Calculated properties

Formula & System & Theory & Remark & Smallest-magnitude principal value of the ¹¹B hyperfine tensor [MHz] & Principal ¹¹B hyperfine coupling constant with the second-largest absolute value [MHz] & ¹¹B principal hyperfine component A$_{zz}$ (largest in magnitude) [MHz] & Core spin-polarisation contribution to the ¹¹B Fermi contact term [MHz] \\
\hline
c-BN & defect pair of an oxygen dopant on a nitrogen site and a sulfur dopant on a nitrogen site (O$_{\mathrm{N}}$–S$_{\mathrm{N}}$), charge +1, spin 1/2, about Cs symmetry, nucleus: B with 3 N at 1.53 to 1.54 Å and 1 S at 1.78 Å, 2.66 Å from the atom with the most spin & HSE06 & this charge is never the stable one; in a test radical the isotropic part was over 25% off the all-electron value & 23.3 & 24.1 & 31.4 & -1.99 \\